Computed values

ordered In₀.₅Al₀.₅N [P6̄m2]; GGA-PBE; hole effective mass (harmonic mean over directions) 0.581 m₀
Co3Ni5Si8 [Pm]; SevenNet-l3i5 (machine-learned potential); lowest Γ-point phonon frequency excluding acoustic modes (imaginary reported as negative) 95.77 cm^-1
Ta₄Co₇Cu [C2/m], +1% biaxial strain in the (100) plane; AM05; D(E) averaged from about 0.4 eV below to about 0.4 eV above EF 1.341 states/eV per atom; E_strained − E_unstrained 4.051 meV per atom; mean in-plane stress σ∥ (positive = tensile) 5.054 GPa
Na₂MnGeS₄ [I4̄2m], -3.6% biaxial strain in the (110) plane, other dimensions held; GGA-PBEsol; net spin moment 0.00 μ_B/atom
Y₂AlAs₃ [P6̄m2]; GGA-PBEsol; mass density 5.299 g/cm3; ⟨dNN⟩ 2.798 angstrom; cell length a 3.923 angstrom; c lattice constant 10.10 angstrom; average Al-site bond length (6 nearest neighbors) 2.730 angstrom
SiO₂ [Ima2], -1.6% biaxial strain in the (001) plane; GGA-PBEsol; electron effective mass 0.60 m₀; vs experimental value: SiO2 (amorphous): electron mass = 0.5 m_e (film, tunnelling effective mass, thermally grown thin oxide, Fowler-Nordheim tunnelling)
CoAlF₅ [Immm]; GGA-PBEsol; volume per atom 11.5 A^3/atom
In₃Ga₃P₂As₄ [Pm]; MACE-MPA-0 (machine-learned potential); lowest Γ-point phonon frequency excluding acoustic modes (imaginary reported as negative) 46.07 cm^-1